Simulation summary

We ran HSE06 ΔSCF on r2SCAN+rVV10 geometries on a surface N atom (bonded to H and Si, and to C of the adsorbate; 0.3 Å below the adsorbate-free surface's top heavy atom) beside reacted W(CO)6 (inserted into a surface Si-N bond) on a-Si3N4 surface at coverages of 4.3 nm⁻² for NH2 and 4.3 nm⁻² for NH (0.86 nm⁻² coverage) (remark: its lab check passed, but had no case like this; one small patch, and a learned potential made the glass; the surface is metastable, as it has a lower form; other products may be lower) and found that its N 1s core ionization energy (relative to the vacuum level of the surface with no adsorbate, calibrated using one experimental peak) is 402.85 eV and its ΔBE(N 1s) vs. the substrate peak is 1.77 eV. We ran PBEsol ΔSCF on r2SCAN+rVV10 geometries on an N atom (in a molecule with no bond to the surface; bonded to 2 C; accepting an H bond from O) of intact adsorbed pyridine on SiO2(101) (α-cristobalite, single SiOH: 4.9 nm⁻²) (0.61 nm⁻² coverage) (remark: its lab check passed, but had no case like this) and found that its N 1s core ionization energy (relative to the vacuum level of the surface with no adsorbate, calibrated using one experimental peak) is 405.13 eV.